DFT results

1. bare amorphous InGaZnO4, C atom (in C5H5; bonded to H and 2 C, and to In of the surface) of reacted MgCp2 (split into C5H5Mg (on O and Zn) and C5H5 (on In)), coverage 0.86 per nm²: r2SCAN ΔSCF on r2SCAN+rVV10 geometries (remark: not checked against measurements; one small patch, and a learned potential made the glass; other products may be lower) core-level C 1s binding-energy shift (relative to C bonded to H, 2 C and Mg in gaseous MgCp2) -0.19 eV, initial-state part of the C 1s shift (relative to C bonded to H, 2 C and Mg in gaseous MgCp2) 1.22 eV, final-state (screening) part of the C 1s shift (relative to C bonded to H, 2 C and Mg in gaseous MgCp2) -1.41 eV
2. bare CoSi$_{2}$(111) slab whose topmost trilayer is Si–Co–Si, C atom (bonded to O and Mo, and to Co of the surface) of intact adsorbed Mo(CO)6, coverage 0.91 per nm²: PBEsol ΔSCF on r2SCAN+rVV10 geometries (remark: not checked against measurements; at best metastable, as a reacted form is lower) core-level C 1s binding-energy shift (relative to C bonded to O and Mo in gaseous hexacarbonylmolybdenum, after adding the adsorbate-free surface's work function) -2.91 eV
3. (101) face of alpha-cristobalite SiO$_{2}$ carrying 4.9 hydroxyls per square nanometre as single silanols, C atom (in C7H11Ru; bonded to H, 2 C and Ru) of the adsorbed product of the step O-H* + Ru(EtCp)(dmpd) → O-Ru(dmpd)* + EtCpH (dmpd = 2,4-dimethylpentadienyl), coverage 0.61 per nm²: HSE06 ΔSCF on r2SCAN+rVV10 geometries (remark: not checked against measurements; the product may have lower forms) core-level C 1s binding-energy shift (relative to C bonded to H, 2 C and Ru in gaseous Ru(EtCp)(dmpd), 1.42, 1.43 and 2.20 Å from its heavy neighbours) 0.88 eV
4. pristine p(2×2)-reconstructed Si(100) with buckled dimers, C atom (in C6H16NSi; bonded to H, 2 C and N; one of 2 alike) of reacted SiH3(NiPr2) (split into C6H16NSi (on Si) and H (on Si)), coverage 0.85 per nm²: r2SCAN ΔSCF on r2SCAN+rVV10 geometries (remark: not checked against measurements; other products may be lower) core-level C 1s binding-energy shift (relative to C bonded to H, N and 2 C in gaseous SiH3(NiPr2)) -0.05 eV, initial-state part of the C 1s shift (relative to C bonded to H, N and 2 C in gaseous SiH3(NiPr2)) 1.71 eV, final-state (screening) part of the C 1s shift (relative to C bonded to H, N and 2 C in gaseous SiH3(NiPr2)) -1.76 eV
5. hydroxylated monoclinic ZrO2(-111), with 4.5 bridging OH per nm², C atom (in C7H12HfNO; bonded to 3 H and N; one of 2 alike) of the adsorbed product of the step O-Hf(C5H5)(NMe2)2* + H2O → O-Hf(C5H5)(NMe2)(OH)* + HNMe2 (earlier: HfCp(NMe2)3 binds at O-H and loses NMe2 as HNMe2), coverage 0.75 per nm²: HSE06 ΔSCF on r2SCAN+rVV10 geometries (remark: not checked against measurements; the product may have lower forms) core-level C 1s binding-energy shift (relative to C bonded to 3 H and N in gaseous HfCp(NMe2)3) -0.52 eV
6. hydroxylated w-ZnO(0001) with a bridging OH coverage of 5.6 nm⁻², C atom (in C2H6Al; bonded to 3 H and Al; C-Al 2.00 Å) of reacted AlMe2Cl (split into C2H6Al (on O) and Cl (on Zn)), coverage 0.92 per nm²: PBEsol ΔSCF on r2SCAN+rVV10 geometries (remark: not checked against measurements; the slab has an unscreened polarization field; other products may be lower) core-level C 1s binding-energy shift (relative to C bonded to 3 H and Al in gaseous AlMe2Cl) -3.33 eV
7. clean TiN(100), C atom (bonded to H and 2 O) of intact adsorbed HCOOH, coverage 0.86 per nm²: r2SCAN ΔSCF on r2SCAN+rVV10 geometries (remark: not checked against measurements; at best metastable, as a reacted form is lower) core-level C 1s binding-energy shift (relative to C bonded to H and 2 O in gaseous HCOOH, after adding the adsorbate-free surface's work function) -5.48 eV, initial-state part of the C 1s shift (relative to C bonded to H and 2 O in gaseous HCOOH, after adding the adsorbate-free surface's work function) -0.09 eV, final-state (screening) part of the C 1s shift (relative to C bonded to H and 2 O in gaseous HCOOH, after adding the adsorbate-free surface's work function) -5.39 eV
8. bare Cu(111) slab, C atom (bonded to O and 2 C) of intact adsorbed acetone, coverage 1.14 per nm²: RPBE ΔSCF on r2SCAN+rVV10 geometries (remark: not checked against measurements) core-level C 1s binding-energy shift (relative to C bonded to O and 2 C in gaseous acetone, after adding the adsorbate-free surface's work function) -3.01 eV
9. bare Ru(0001) slab, C atom (in CO; bonded to O, and to 3 Ru of the surface) of reacted RuCpEt(CO)2 (split into C8H10ORu (on Ru) and CO (on Ru)), coverage 0.99 per nm²: PBEsol ΔSCF on r2SCAN+rVV10 geometries (remark: not checked against measurements; other products may be lower) core-level C 1s binding-energy shift (relative to C bonded to O and Ru in gaseous RuCpEt(CO)2, after adding the adsorbate-free surface's work function) -2.40 eV
10. surface-hydroxylated (0001) α-Al$_{2}$O$_{3}$ (areal density of bridging OH = 15.3 nm⁻²), C atom (in C8H8O2Ru; bonded to H, 2 C and Ru; C-C 1.41 to 1.45 Å, C-Ru 2.19 Å; one of 2 alike) of the adsorbed product of the step Ru(chd)(CO)3 → Ru(chd)(CO)2* + CO (chd = 1,3-cyclohexadiene), coverage 0.73 per nm²: HSE06 ΔSCF on r2SCAN+rVV10 geometries (remark: not checked against measurements; the product may have lower forms) core-level C 1s binding-energy shift (relative to C bonded to H, 2 C and Ru in gaseous Ru(chd)(CO)3, 1.43, 1.51 and 2.22 Å from its heavy neighbours) -0.82 eV
11. bare (0001) β-Si$_{3}$N$_{4}$, C atom (in C2H6N; bonded to 3 H and N; one of 2 alike) of the adsorbed product of the step SiMe3(NMe2) → SiMe3* + NMe2*, coverage 0.67 per nm²: r2SCAN ΔSCF on r2SCAN+rVV10 geometries (remark: not checked against measurements; the surface is metastable, as it has a lower form; the product may have lower forms) core-level C 1s binding-energy shift (relative to C bonded to 3 H and N in gaseous SiMe3(NMe2)) -0.37 eV, initial-state part of the C 1s shift (relative to C bonded to 3 H and N in gaseous SiMe3(NMe2)) 0.75 eV, final-state (screening) part of the C 1s shift (relative to C bonded to 3 H and N in gaseous SiMe3(NMe2)) -1.12 eV
12. clean RuAl(110), C atom (bonded to 2 H and O, and to 2 Ru of the surface) of intact adsorbed HCHO, coverage 1.00 per nm²: r2SCAN ΔSCF on r2SCAN+rVV10 geometries (remark: not checked against measurements) core-level C 1s binding-energy shift (relative to C bonded to 2 H and O in gaseous HCHO, after adding the adsorbate-free surface's work function) -4.32 eV, initial-state part of the C 1s shift (relative to C bonded to 2 H and O in gaseous HCHO, after adding the adsorbate-free surface's work function) 0.42 eV, final-state (screening) part of the C 1s shift (relative to C bonded to 2 H and O in gaseous HCHO, after adding the adsorbate-free surface's work function) -4.74 eV